r2SCAN run on Zn3Zr4Mg (P4/mmm, No. 123) finished: R(450 nm) = 57 %, R(550 nm) = 58 %, R(633 nm) = 56 %, R(650 nm) = 55 %
r2SCAN run on Pt12Ga3Sn (P4/mmm) finished: R(450 nm) = 66 %, R(550 nm) = 64 %, R(633 nm) = 65 %, R(650 nm) = 64 %
r2SCAN run on CaScAl2 (P4/mmm) finished: R(450 nm) = 60 %, R(550 nm) = 58 %, R(633 nm) = 56 %, R(650 nm) = 56 %
r2SCAN run on Pd5Pt2Cu5 (C2/m) finished: R(450 nm) = 58 %, R(550 nm) = 63 %, R(633 nm) = 66 %, R(650 nm) = 67 %
r2SCAN run on Sc6SbAs2Te3 (C2/m) finished: R(450 nm) = 34 %, R(550 nm) = 33 %, R(633 nm) = 33 %, R(650 nm) = 33 %
r2SCAN run on Pd6Ge2S (P-62m, No. 189) finished: R(450 nm) = 52 %, R(550 nm) = 55 %, R(633 nm) = 61 %, R(650 nm) = 60 %
r2SCAN+rVV10 run on BiSnP (C2/m, No. 12) finished: R(450 nm) = 65 %, R(550 nm) = 67 %, R(633 nm) = 70 %, R(650 nm) = 71 %
r2SCAN run on 6H-perovskite Ir2ZrBa3O9 finished: R(450 nm) = 14 %, R(550 nm) = 28 %, R(633 nm) = 23 %, R(650 nm) = 22 %
r2SCAN run on Nd2Mn3Cu9As7 (P-6) finished: R(450 nm) = 49 %, R(550 nm) = 52 %, R(633 nm) = 53 %, R(650 nm) = 53 %
r2SCAN run on TiIrPtZn (F-43m) finished: R(450 nm) = 45 %, R(550 nm) = 47 %, R(633 nm) = 52 %, R(650 nm) = 52 %
r2SCAN run on InMgAg2S4 (I-4, No. 82) finished: R(450 nm) = 16 %, R(550 nm) = 12 %, R(633 nm) = 11 %, R(650 nm) = 10 %
r2SCAN run on RhMnTi2 (Fm-3m, No. 225) finished: R(450 nm) = 66 %, R(550 nm) = 63 %, R(633 nm) = 60 %, R(650 nm) = 59 %
r2SCAN+rVV10 run on La6Sb3P2Se (C2/m, No. 12) finished: R(450 nm) = 36 %, R(550 nm) = 31 %, R(633 nm) = 32 %, R(650 nm) = 33 %
r2SCAN run on Sn2Ag2Ba (I4/mmm, No. 139) finished: R(450 nm) = 40 %, R(550 nm) = 68 %, R(633 nm) = 73 %, R(650 nm) = 73 %
r2SCAN run on SnAgCu (F-43m, No. 216) finished: R(450 nm) = 45 %, R(550 nm) = 60 %, R(633 nm) = 86 %, R(650 nm) = 89 %
r2SCAN run on La2MgPd3Zn4 (P-4m2) finished: R(450 nm) = 49 %, R(550 nm) = 59 %, R(633 nm) = 64 %, R(650 nm) = 66 %
r2SCAN run on Ti4PdS8 (R-3m, No. 166) finished: R(450 nm) = 38 %, R(550 nm) = 38 %, R(633 nm) = 34 %, R(650 nm) = 35 %
r2SCAN run on ErNiB4 (I4/mmm) finished: R(450 nm) = 43 %, R(550 nm) = 49 %, R(633 nm) = 51 %, R(650 nm) = 51 %
r2SCAN run on Pt5SrGe2 (Immm, No. 71) finished: R(450 nm) = 56 %, R(550 nm) = 55 %, R(633 nm) = 56 %, R(650 nm) = 56 %
r2SCAN run on Ga2In2Zn (R-3m, No. 166) finished: R(450 nm) = 91 %, R(550 nm) = 91 %, R(633 nm) = 91 %, R(650 nm) = 91 %
r2SCAN run on AlAu3Ca2Ge4 (P-4m2, No. 115) finished: R(450 nm) = 48 %, R(550 nm) = 47 %, R(633 nm) = 50 %, R(650 nm) = 50 %
r2SCAN run on MnNbB4 (P6/mmm, No. 191) finished: R(450 nm) = 46 %, R(550 nm) = 52 %, R(633 nm) = 55 %, R(650 nm) = 55 %
r2SCAN run on Sc2GeP (Cmcm, No. 63) finished: R(450 nm) = 43 %, R(550 nm) = 44 %, R(633 nm) = 42 %, R(650 nm) = 42 %
r2SCAN run on Pt5Au3 (Pmmm) finished: R(450 nm) = 60 %, R(550 nm) = 68 %, R(633 nm) = 72 %, R(650 nm) = 72 %
r2SCAN run on SrRh6SiP3 (P-6m2) finished: R(450 nm) = 54 %, R(550 nm) = 50 %, R(633 nm) = 53 %, R(650 nm) = 53 %
r2SCAN run on FePd (iron palladium) (P4/nmm, No. 129) finished: R(450 nm) = 59 %, R(550 nm) = 59 %, R(633 nm) = 61 %, R(650 nm) = 62 %
r2SCAN run on Ag4AsSe5 (I4, No. 79) finished: R(450 nm) = 44 %, R(550 nm) = 35 %, R(633 nm) = 32 %, R(650 nm) = 32 %
r2SCAN run on LaRh2Ir (R-3m) finished: R(450 nm) = 58 %, R(550 nm) = 61 %, R(633 nm) = 65 %, R(650 nm) = 66 %
r2SCAN run on CuPd5As (P4/mmm, No. 123) finished: R(450 nm) = 56 %, R(550 nm) = 55 %, R(633 nm) = 55 %, R(650 nm) = 56 %
r2SCAN run on Rh3Mg3Sb (R-3m, No. 166) finished: R(450 nm) = 54 %, R(550 nm) = 61 %, R(633 nm) = 57 %, R(650 nm) = 56 %
r2SCAN run on Ir3Y3Si (C2/m, No. 12) finished: R(450 nm) = 54 %, R(550 nm) = 54 %, R(633 nm) = 58 %, R(650 nm) = 58 %
r2SCAN run on Al6WTa (P4/mmm, No. 123) finished: R(450 nm) = 54 %, R(550 nm) = 48 %, R(633 nm) = 52 %, R(650 nm) = 51 %